HSE06 gives IrAgCs2Cl6 in Fm-3m a volume of 27 Å³/atom.
r2SCAN gives GaMnNb in P63/mmc (remark: doubtful) an elastic constant C33 of 231.0 GPa, an elastic constant C44 of 63.56 GPa, an orbital moment of the most magnetic element of 0.021 μB, a Poisson's ratio (Hill average) of 0.256, a longitudinal speed of sound in a polycrystal of 5.499 km/s and a transverse speed of sound in a polycrystal of 3.149 km/s.